Calculated properties

formula	system	functional	remark	core-level Ta 4f7/2 binding energy (from the Fermi level, calibrated to one measured line) [eV]
bare, distorted (100) surface of cubic TaN	surface Ta atom (bonded to 5 N, and to O of the adsorbate; 0.5 Å below the adsorbate-free surface's top heavy atom) beside reacted H2O (split into OH (on Ta) and H (on N)), surface coverage 0.65 nm⁻²	PBEsol ΔSCF on r2SCAN+rVV10 geometries	its lab check passed, but had no case like this; the thin slab distorts; the surface is metastable, as it has a lower form; the slab is probably too thin, so it may be 0.4 eV off; its calibration, in a metal, may not carry over; other products may be lower	24.23